DFT results

rhombohedral Rh3Na3GeO8 in R-3m, No. 166 by hybrid DFT (HSE06) => computed bandgap energy 3.2 eV
cubic CrTl2KF6 in Fm-3m, No. 225 by hybrid DFT (HSE06) => computed smallest direct band-gap energy E_g,dir 4.63 eV, computed band gap including spin-orbit coupling 4.42 eV
LiYOTe in P4/nmm by DFT (r2SCAN) => valence-band separation E_v1 − E_v2 0.05 eV
orthorhombic GaPtMgCa in Amm2, No. 38 by DFT (r2SCAN) => spectral reflectance R(λ) at 450 nm 51 %, spectral reflectance R(λ) at 550 nm 49 %, spectral reflectance R(λ) at 633 nm 58 %, spectral reflectance R(λ) at 650 nm 59 %